- a-SiO2 on a-InGaZnO4, Ga atom (bonded to 4 O at 1.86 to 2.02 Å and 1 F at 1.97 Å; bonded to the added F; 2.4 Å into the amorphous InGaZnO4 from the interface) at an O vacancy with added H and F (charge +2; 2.9 Å into the amorphous InGaZnO4 from the interface) in a stack: r2SCAN ΔSCF on HSE06 geometries (remark: atoms' shifts narrowly missed their lab check; one small model of the interface; includes a wider rearrangement of the stack) core-level Ga 2p binding-energy shift (relative to the mean line inside the amorphous InGaZnO4 without the defect) 1.04 eV
- In-Ga-O in the amorphous phase (In:Ga at. ratio 2:1), H atom (of a hydroxyl; nearest O at 0.970 and 2.38 Å; its O has Ga at 2.00 Å (which has 5 O), In at 2.30 Å (6 O), In at 2.50 Å (5 O)) at interstitial H (charge -1; as a hydroxyl; nearest metals Ga at 2.4 Å, In at 2.7 Å, In at 2.8 Å, Ga at 2.8 Å and In at 3.0 Å): r2SCAN (remark: such values missed their lab check, which had only other elements; a learned potential made the glass; it may ionize in a larger cell; metals trap two of the electrons, and in HSE06 such forms are almost never as stable as charge +1) quadrupole coupling C_Q of ²H 0.292 MHz, field-gradient asymmetry η 0.03
- vapor-phase conversion of RhHCl2 and AlH3 into RhH2Cl and AlH2Cl by exchange of ligands: ωB97M-V//ωB97X-D3(BJ) (remark: not checked against measurements) reaction enthalpy at 298 K -140.6 kJ/mol, Gibbs energy of reaction at 100 °C and 1 bar -140.8 kJ/mol, Gibbs energy of reaction at 200 °C and 1 bar -141.3 kJ/mol, Gibbs energy of reaction at 300 °C and 1 bar -141.8 kJ/mol, Gibbs energy of reaction at 400 °C and 1 bar -142.3 kJ/mol
- pyridine adsorbed on AlN(0001), with three F for every four top Al atoms, coverage 1.00 per nm², intact: r2SCAN+rVV10 (remark: not checked against measurements; the slab has an unscreened polarization field; a bond of the surface opens) adsorption energy (negative if bound) -2.43 eV
- reaction TiCpCl3* → TiCl3* + (Cp)* on Si/Ti-terminated Ti5Si3(0001): harmonic transition-state theory on optB88-vdW//rev-vdW-DF2 (remark: the same calculation in rev-vdW-DF2 missed its lab check on barriers; the program warned about an electronic state; it probably has a faster way to split; the saddle is mainly another motion than the bond's breaking) log10 of the forward rate constant in s⁻¹ (200 °C) 0.3, log10 of the forward rate constant in s⁻¹ (300 °C) 2.6, log10 of the forward rate constant in s⁻¹ (400 °C) 4.2, log10 of the backward rate constant in s⁻¹ (300 °C, per site at unit coverages) -12.9, log10 of the reaction probability per collision from the gas (300 °C) 0.0
- O vacancy with added 2 H near the interface of SiO2 on Si(001) (model 3), 5.6 Å into the amorphous SiO2 from interface 1: HSE06 (remark: one site in one model; the passivant doesn't stay bonded at the defect; its depth differs with its charge) net spin moment (charge state +2) 0.00 μB
- In-Ga-O in the amorphous phase (In:Ga at. ratio 3:1), In atom (bonded to 5 O; 4.00 Å from the defect) at an O vacancy holding two H (charge +2; as one H on metal and a hydroxyl; the missing O was bonded to 3 In and 1 Ga; nearest metals In at 2.1 Å, Ga at 2.2 Å, In at 2.2 Å, In at 2.5 Å and In at 3.4 Å): HSE06 on r2SCAN geometries (remark: such values missed their lab check, which had only other elements; a learned potential made the glass) quadrupole coupling C_Q of ¹¹⁵In 309 MHz
- an O vacancy with added 2 F near the interface of orthorhombic Hf0.5Zr0.5O2(100) on amorphous SiO2, 0.7 Å into the orthorhombic Hf0.5Zr0.5O2 from interface 1: r2SCAN (remark: one site in one model; a lower state of another sort isn't counted; not checked against measurements) binding energy (positive if bound) relative to 2 separate atoms of interstitial F 3.5 Å into the orthorhombic Hf0.5Zr0.5O2 (Fermi level at the VBM of orthorhombic Hf0.5Zr0.5O2) 3.00 eV, binding energy (positive if bound) relative to 2 separate atoms of interstitial F 3.5 Å into the orthorhombic Hf0.5Zr0.5O2 (Fermi level at mid-gap of orthorhombic Hf0.5Zr0.5O2) 3.00 eV
- sapphire (Al2O3), Hf_Al center, charge -1, no free-carrier scattering, 1e20 defects/cm³: HSE06 (partly with r2SCAN force constants) + T-matrix and Boltzmann transport (remark: the same calculation in r2SCAN missed its lab check on dopants that give free carriers; the defect's scattering is probably a little low; may not be converged in the phonon mesh) lattice thermal conductivity at 300 K (perpendicular to c) 22.3 W/(m K), lattice thermal conductivity at 300 K (along c) 23.0 W/(m K)
- α-cristobalite SiO2(101) slab with 4.9 single Si–OH groups per square nanometer of surface, reaction O-GeF3* + H2O → O-GeF2(OH)* + HF (co-reactant's ligand exchange; following O-H* + GeF4 → O-GeF3* + HF; the grafted Ge is bonded to one O of the surface), 1.63 nm² cell: HSE06-D3(BJ)//r2SCAN+rVV10 lowest unoccupied level of the slab (after the step, with any gaseous product gone, relative to vacuum) -1.89 eV
- pristine (010) facet of Pnma NiSi (smallest lattice constant b), Ru atom (bonded to H and 6 C, and to 2 Si and Ni of the surface) of intact adsorbed RuCp2, coverage 0.89 per nm²: r2SCAN on r2SCAN+rVV10 geometries (remark: the thin slab distorts; the surface is metastable, as it has a lower form; partly dissociated, with a bond stretched by over 18%) Bader charge of Ru (ground state) 0.00 e, Bader charge of Ru (with the core hole, counting its charge) -0.27 e, adsorbate's gain of Bader electrons with the core hole (which overstates the charge transfer) 1.08
- polar Pca2₁ HfO2 with cation-site fractions of 3.12% Mg and 6.25% Ta, stress-free, one quasi-random Hf29Ta2MgO64 cell: r2SCAN+rVV10 effective coordination number of O 3.4, mean bond length of O 2.122 Å
- In-Ga-O in the amorphous phase (In:Ga at. ratio 1:2), Ga atom (bonded to 4 O; 3.54 Å from the defect) at an O vacancy with one H 4.3 Å away (charge +1; as H on metal; the missing O was bonded to 1 In and 2 Ga; the metals nearest to the vacant site are Ga at 1.9 Å, In at 2.0 Å, Ga at 2.3 Å, In at 2.9 Å and Ga at 3.5 Å): r2SCAN (remark: not checked against measurements; a learned potential made the glass; without the cell's charged background, about 0.2 eV higher per unit of positive charge; with the core hole its sign may differ) initial-state Ga 1s binding-energy shift (relative to its element's mean in the defect-free film) 0.78 eV, initial-state Ga 1s binding-energy shift (relative to the same atom without the defect) 0.52 eV
- calcium and titanium co-doped zinc blende Al0.67Sc0.33N, 4.17 at.% Ca and 4.17 at.% Ti on the cation sublattice, stress-free, one quasi-random Al28Sc16Ti2Ca2N48 cell: HSE06 on r2SCAN+rVV10 geometries (remark: this method missed its lab check) calculated band gap (counting any defect levels) 3.47 eV
- short-circuited TiN(111)/ZrO2(001)/TiN(111) capacitor with a polar Pca2_1 film and Ti-terminated electrodes, 8 cation planes thick, rock-salt TiN strained to fit the film, abrupt single-domain model, polarization counted from cubic fluorite, with 1 O removed for each outermost cation at its top interface, polarized toward the top interface: r2SCAN+rVV10 (remark: not checked against measurements; a band edge is near the Fermi level in r2SCAN+rVV10, so carriers may spill into the film; electrons in the film probably pin an interface's barrier; the film became distorted at an interface; a band edge is near the Fermi level in r2SCAN+rVV10, so carriers may spill into the film in the reference capacitor; electrons in the film probably pin an interface's barrier in the reference capacitor) shift of the top interface's electron barrier from the stoichiometric interface's -0.11 eV
- La-doped anatase TiO2 with 1 La on the Ti sublattice and 1 Li at interstitial sites per 16 f.u., lowest arrangement found, stress-free, space group P1, the ideal anatase cell's axes a ≤ b, single domain at 0 K and fixed strain: PBEsol (remark: the same calculation in r2SCAN+rVV10 missed its lab check; the cell is polar, so this may be a frozen ferroelectric's response) mean static permittivity 43.8, static permittivity along a 48.9, static permittivity along b 55.7, static permittivity along c 26.9
- In-Zn-O in the amorphous phase (In:Zn at. ratio 1:5), Zn atom (bonded to 4 O at 1.99 to 2.11 Å), defect-free, quenched sample 5: LAK on r2SCAN geometries (remark: such values missed their lab check; a learned potential made the glass) quadrupole coupling C_Q of ⁶⁷Zn 34.8 MHz
- vapor-phase conversion of Ta(CH3O)5 and Al(CH3)3 into Ta(CH3O)4(CH3) and Al(CH3O)(CH3)2 by exchange of ligands: collision-limit rate theory on PW6B95-D3(BJ)//ωB97X-D3(BJ) (remark: not checked against measurements; no saddle was found, and the real rate may be far lower; the pair may be trapped as a complex) log10 of an upper bound on the rate constant in cm³ molecule⁻¹ s⁻¹ (100 °C, high-pressure limit) -9.6, log10 of an upper bound on the rate constant in cm³ molecule⁻¹ s⁻¹ (200 °C, high-pressure limit) -9.6, log10 of an upper bound on the rate constant in cm³ molecule⁻¹ s⁻¹ (300 °C, high-pressure limit) -9.5, log10 of an upper bound on the rate constant in cm³ molecule⁻¹ s⁻¹ (400 °C, high-pressure limit) -9.5
- In-Zn-O in the amorphous phase (In:Zn at. ratio 1:3), In atom (bonded to 6 O at 2.09 to 2.27 Å), defect-free, quenched sample 5: r2SCAN with semicore states (remark: such values missed their lab check, which had only other elements; a learned potential made the glass; the sign means little, as η is near 1) quadrupole coupling C_Q of ¹¹⁵In 176 MHz
- PH3 on clean IrO2(110), coverage 0.83 per nm², intact: r2SCAN+rVV10 (remark: the thin slab distorts; at best metastable, as a reacted form is lower in r2SCAN+rVV10) net Bader charge on the adsorbate 0.45 e, work function change on adsorption -0.76 eV
- bare Mo(110), O atom (bonded to C and Hf) of intact adsorbed Hf(OEt)4, coverage 0.65 per nm²: r2SCAN on r2SCAN+rVV10 geometries Bader charge of O (ground state) -1.24 e, Bader charge of O (with the core hole, counting its charge) -0.72 e, adsorbate's gain of Bader electrons with the core hole (which overstates the charge transfer) 0.66
- a-ZrO2 on a-SiO2, O atom (bonded to 1 Si at 1.63 Å and 2 Zr at 2.17 to 2.33 Å; 4.8 Å from the defect's centre; 0.1 Å into the amorphous ZrO2 from the interface) at an O vacancy (charge +2; 2.8 Å into the amorphous ZrO2 from the interface) in a stack: HSE06 ΔSCF (remark: atoms' shifts narrowly missed their lab check; one small model of the interface; includes a wider rearrangement of the stack; atoms move off their sites) core-level O 1s binding-energy shift (relative to the mean line inside the amorphous ZrO2 without the defect) 1.27 eV
- a single Pt adatom on Al(111) under 3% of biaxial compression: transition-state theory on PBEsol with r2SCAN+rVV10's prefactor (remark: not checked against measurements; the prefactor is assumed, and may be tenfold off) rate per path of exchange with a surface atom (25 °C) 490000 s⁻¹, rate per path of exchange with a surface atom (100 °C) 1.1e+07 s⁻¹, rate per path of exchange with a surface atom (250 °C) 3.7e+08 s⁻¹, rate per path of exchange with a surface atom (400 °C) 2.6e+09 s⁻¹
- Ge-O bond breaking by HF(aq) in GeO modeled as a Ge(OH)-OGeOH cluster, 3 further explicit waters, etchant at 1 mol/L, associative path: r2SCAN-D4/SMD//B3LYP-D4 (remark: this method missed its lab check) Gibbs energy of the reactant complex relative to the separated reactants (25 °C) 16.3 kJ/mol, Gibbs energy of the first intermediate relative to the separated reactants (adduct, 25 °C) -38.3 kJ/mol, Gibbs energy of the second transition state relative to the separated reactants (2 H transfers, 25 °C) -27.0 kJ/mol, Gibbs energy of the second intermediate relative to the separated reactants (adduct, 25 °C) -36.0 kJ/mol, Gibbs energy of the third transition state relative to the separated reactants (H transfer, 25 °C) -33.6 kJ/mol, Gibbs energy of the third intermediate relative to the separated reactants (adduct, 25 °C) -27.5 kJ/mol